{"compound": "O vacancy near the interface of SiO2 on Si3N4 (model 2)", "system": "3.2 Å into the amorphous SiO2 from interface 1, at a site bonded to 2 Si", "method": "HISS", "remark": "one site in one model; a metastable level in HSE06; the same calculation in HSE06 missed its lab check", "ε(+2/+1) − E_VBM, a-Si₃N₄ [eV]": 1.33}